crystal  system  method  remark  solute segregation energy, referenced to a substitutional site in bulk CuAl₂ (negative values favour segregation) [eV]
Al replacing Cu at the (211) twin in θ CuAl₂  on an Cu site 0.7 Å from the boundary plane, one antisite atom per 0.74 nm²  DFT-r2SCAN  not checked against measurements  -0.39